Computed values

r²SCAN run on ScCoCuGa in F-43m finished: ε2 at 3 eV excluding the intraband (Drude) term = 12, ε2 at 5 eV excluding the intraband (Drude) term = 13
r²SCAN run on Ti₄Co₄Ge₇ in I4/mmm finished: Bader volume averaged over Ti sites = 10.7 Å^3, Bader volume averaged over Co sites = 11.7 Å^3, Bader volume averaged over Ge sites = 16.6 Å^3
r²SCAN run on Rb2AgNp3O12 in R-3m finished: me* in the ab plane = 22 m_0
r²SCAN run on V₅S₄ in I4/m finished: slope of ln(magnetic moment) vs. ln(volume) = 3.98, bulk modulus = 54.0 GPa